Calculated properties

Crystal, Symmetry, Case, Method, Remark, Result
MgSnP2, I-42d, +1.2% uniaxial strain along [110], PBEsol, -, lowest zone-centre optic mode frequency (negative when imaginary) 81.17 1/cm
YRhAl5, P4/mmm, -, vdW-DF3-opt2, -, D(E) averaged from about 0.2 eV below to about 0.2 eV above E_F 0.263 states/eV per atom
LiZrRuAs, "F4̄3m, no. 216", -, PET-OMAD-S (machine-learned potential), -, incompressibility 144 GPa
Ba2PSbO6, Fm-3m, -, r2SCAN, -, volume per atom 13.1 Å^3/atom
In₅As₄Sb, "I4̄m2, no. 119", +2.4% strain applied along the [001] axis, GFN1-xTB (tight binding), -, lowest zone-centre optic mode frequency (negative when imaginary) -25.87 1/cm
Mg₃Se₂Te, "Imm2, no. 44", -, PET-MAD-S 1.6 (machine-learned potential), -, volume per atom 28.6 Å^3/atom
TlCdRhBr₆, "P312, no. 149", -, PBEsol, -, C13 13.88 GPa; C33 18.09 GPa; C44 8.44 GPa; Poisson's ratio (Hill) 0.338; aggregate compressional wave velocity V_P 2.339 km s⁻¹; v_t (polycrystal) 1.157 km s⁻¹
BaAgBiS₃, "P2₁/m, no. 11", -, PBEsol+D3(BJ), doubtful: it includes the strain energy of another functional's geometry, formation enthalpy -1.00 eV atom⁻¹
LaZrNi2Ge2, P-3m1, -, HSE06, without LO-TO splitting, top zone-centre optical mode 243 1/cm
Mg₃Pd₂In, "P4/mmm, no. 123", -, r2SCAN, -, D(E) averaged from about 0.2 eV below to about 0.2 eV above E_F 0.327 states/eV per atom; direction-averaged Drude plasma frequency 6.986 eV; in-plane Drude plasma frequency 6.828 eV; unscreened plasma frequency along c 7.291 eV; directionally averaged resistivity–mean free path product 10.84 10⁻¹⁶ Ω m²; in-plane ρλ product 11.04 10⁻¹⁶ Ω m²
MgLaScIn, Imm2, -, HSE06, -, D(E) averaged from about 0.4 eV below to about 0.4 eV above E_F 0.565 states/eV per atom
α-N, Pa-3, -, MACE-MPA-0+D3(BJ) (machine-learned potential), doubtful: the result may have an error that comes from the set-up or the analysis, lowest zone-centre optic mode frequency (negative when imaginary) 33.07 1/cm